First-principles data

Crystal & Symmetry & Method & Optical dielectric constant (real part, 633 nm) & Imaginary part of the dielectric function at 633 nm \\
\hline
CaP$_{12}$Ru$_{4}$ skutterudite & - & DFT-r2SCAN & 15 & 3.7 \\
Ta2Co3Ni3 & Pmmm & DFT-r2SCAN & 15 & 45 \\
Mg4GaSn & C2/m & DFT-r2SCAN & -15 & 34 \\
Zr5Fe4Ir & P4/mmm & DFT-r2SCAN & 2.1 & 20 \\
orthorhombic FeMn$_{2}$ & Cmcm, no. 63 & DFT-r2SCAN & -1.3 & 21 \\
hexagonal N$_{2}$PSnTi$_{4}$ & P$\bar{6}$m2, no. 187 & DFT-r2SCAN & -1.6 & 20 \\
hexagonal CuGe$_{2}$In$_{3}$La$_{3}$ & P$\bar{6}$2m, no. 189 & DFT-r2SCAN & 2.3 & 28 \\
tetragonal Cu$_{4}$MgP$_{3}$ & P4/mmm, no. 123 & DFT-r2SCAN & 8.9 & 12 \\